Calculated properties

ωB97X-D3(BJ) run on gas-phase conversion of RhCl3 to Rh(SiH3)Cl2 via silylation by SiH4 with release of HCl finished: H-Si distance (reacting bond in the second reactant) = 1.48 Å, H-Si Mayer bond order (reacting bond in the second reactant) = 0.96